With r²SCAN, we obtain for a rhombohedral Ga₄CdAs₄S(112̄0) slab (#160) (Ga4CdAs4S termination above Ga4CdAs4S, from the bulk band edges) an electron affinity (EA) of 4.30 eV.

Calculations on a (011)-oriented surface of orthorhombic Zr₆O₁₁ (zirconium oxide) (#25) (O termination above O, 2 Zr, O, O, O, O, 2 Zr, O, O, O and O, from the bulk band edges) with r²SCAN yield an electron affinity (EA) of 2.36 eV.